Q: What does r2SCAN+SOC give for a neutral Au vacancy (site 5 of 7) in Au13Cu3 (Amm2) (32-atom cell, Au-rich) (remark: doubtful: it includes the strain energy of another functional's geometry)?
A: The ΔE$_{f}$ is 0.8 eV.

Task: estimate the rVV10 result for the neutral manganese vacancy (VMn) in Cl$_{6}$MgMn$_{2}$ (#12) (36-atom cell, from the pure elements) (remark: not the ground state).
Answer: ΔE$_{f}$ 2.3 eV

Q: What does DFT (PBEsol) give for the neutral gallium vacancy (VGa) in As$_{4}$GaIn$_{3}$ (#25) (32-atom cell, from the pure elements)?
A: The ΔE$_{f}$ is 3.3 eV.

Q: What does DFT (PBEsol) give for a neutral native cadmium interstitial (Cd$_{\mathrm{i}}$) in Cd$_{6}$S$_{5}$Se (#10) (48-atom cell, from the pure elements)?
A: The ΔE$_{f}$ is 1.3 eV.

Q: What does HSE06 hybrid DFT give for a neutral Sn vacancy (site 2 of 2) in Sn3Si3N8 (C2) (28-atom cell, from the pure elements)?
A: The ΔE$_{f}$ is 7.8 eV.

Task: estimate the r2SCAN meta-GGA result for the neutral oxygen vacancy (VO) (next to 1 Mn, 1 Sb and 1 Sn) in MnO$_{8}$Sb$_{2}$Sn (#65) (24-atom cell, from the pure elements) (remark: not the ground state).
Answer: ΔE$_{f}$ 3.6 eV

Q: What does DFT (PBEsol) give for the neutral ruthenium vacancy (VRu) (next to 4 Al and 4 Nb) in Al$_{3}$Nb$_{2}$Ru$_{6}$Ti (#139) (24-atom cell, from the pure elements)?
A: The ΔE$_{f}$ is 2.3 eV.

Q: What does HSE06 hybrid DFT give for a neutral tellurium antisite on the sulfur site (TeS) in Pb$_{2}$S$_{2}$SnTe (#164) (24-atom cell, from the pure elements)?
A: The ΔE$_{f}$ is 0.3 eV.

Q: What does HSE06+D3(BJ) give for a neutral lanthanum antisite on the calcium site (LaCa) in Ca$_{2}$LaN$_{2}$ (#166) (35-atom cell, from the pure elements) (remark: doubtful: it includes the strain energy of another functional's geometry)?
A: The ΔE$_{f}$ is -0.9 eV.

Q: What does N12 give for a neutral La vacancy (next to 4 La and 12 Ni) in La3ScNi8 (Cm) (36-atom cell, from the pure elements) (remark: doubtful: it includes the strain energy of another functional's geometry)?
A: The ΔE$_{f}$ is -0.3 eV.

Q: What does HSE06 hybrid DFT give for a neutral germanium antisite on the silicon site (GeSi) (site 1 of 4) in GeSi$_{7}$ (#115) (64-atom cell, Ge-rich) (remark: doubtful: it includes the strain energy of another functional's geometry)?
A: The ΔE$_{f}$ is 0.0 eV.

Task: estimate the HSE06 hybrid DFT result for a neutral gold antisite on the strontium site (AuSr) in Au$_{6}$Ga$_{2}$Sr (#12) (36-atom cell, from the pure elements) (remark: doubtful: it includes the strain energy of another functional's geometry).
Answer: ΔE$_{f}$ 3.6 eV

Task: estimate the PET-OMat-S+D3(BJ) (machine-learned potential) result for a neutral Se vacancy (site 1 of 3) in Hf4S5Se3 (P3m1) (36-atom cell, from the pure elements).
Answer: ΔE$_{f}$ 3.1 eV

Q: What does optB88-vdW give for a neutral zinc antisite on the bismuth site (ZnBi) in AsBiSr$_{2}$Zn (#11) (30-atom cell, from the pure elements) (remark: doubtful: it includes the strain energy of another functional's geometry)?
A: The ΔE$_{f}$ is 2.3 eV.

Q: What does DFT (PBEsol) give for a neutral molybdenum antisite on the tungsten site (MoW) (next to 12 Co, 1 Mo and 3 W) in Co$_{8}$MoNbW$_{2}$ (#156) (36-atom cell, from the pure elements)?
A: The ΔE$_{f}$ is 0.1 eV.

Task: estimate the r2SCAN-L result for a neutral bismuth antisite on the phosphorus site (BiP) in Bi$_{3}$PS$_{3}$ (#11) (28-atom cell, from the pure elements) (remark: doubtful: it includes the strain energy of another functional's geometry).
Answer: ΔE$_{f}$ 0.8 eV